With transition-state theory on HSE06-D3(BJ)//r2SCAN+rVV10, we obtain for the reaction Ru(CO)3(dmbd·H)* + H2 → RuH(CO)3(dmbd·H)* + H* (with that H on an atom that held the fragment) on methylated amorphous SiO2 (a model of SiOCH), with 2.8 Si-CH3 and 1.4 OH per nm², carrying the product of O-H* + Ru(dmbd)(CO)3 → O-Ru(CO)3(dmbd·H)* (1.45 nm² surface unit cell, gas-phase pressure of 10 Pa) (remark: not checked against measurements; one patch of a glass that a learned potential made; the product can fall back, so it assumes a further step that takes 1 s; the slab may have a lower form; with estimated vibrations) a log10 of the net turnover frequency in s⁻¹ at 150 °C, neglecting competing reactions of -13.9, a log10 of the net turnover frequency in s⁻¹ at 250 °C, neglecting competing reactions of -13.2, a log10 of the net turnover frequency in s⁻¹ at 350 °C, neglecting competing reactions of -12.7 and a log10 of the net turnover frequency in s⁻¹ at 450 °C, neglecting competing reactions of -12.4.